Computed values

When monoclinic (P21/c) Hf0.5Zr0.5O2 with Se on 6.25% of the anion sites (σ = 0, single SQS configuration, Hf16Zr16O60Se4) is calculated with r2SCAN+rVV10, the Se effective coordination number is 4.3 and the mean interatomic distance from Se to its bonded neighbors is 2.705 angstrom.
When layered hexagonal Zn0.67Mg0.33O (flatness imposed) with an Se content of 4.17% on the anion sublattice (σ = 0, single SQS configuration, Zn32Mg16O46Se2) is calculated with r2SCAN+rVV10, the Se effective coordination number is 4.9 and the mean interatomic distance from Se to its bonded neighbors is 2.361 angstrom.